Simulation summary

1. Hf_ad on free-standing ML 2H-WSe2: HSE06 hybrid DFT (remark: the same atoms are lower as another defect; such sites, shapes and spins missed their lab check) distance from the Hf atom to its nearest neighbour, Se (charge -1) 2.54 Å, height of the Hf atom above the sheet's outer atomic plane (charge -1) 1.66 Å, Bader charge of the Hf atom (charge -1) 0.87 e
2. Hf_Mo point defect in suspended monolayer 2H-MoSe2: HSE06 hybrid DFT (remark: such sites, shapes and spins missed their lab check) distance from the Hf atom to its nearest neighbour, Se (charge +1) 2.62 Å, Bader charge of the Hf atom (charge +1) 1.91 e, distance from the Hf atom to its nearest neighbour, Se (charge 0) 2.61 Å, Bader charge of the Hf atom (charge 0) 1.89 e, net spin moment (charge -1) 1 μB, distance from the Hf atom to its nearest neighbour, Se (charge -1) 2.59 Å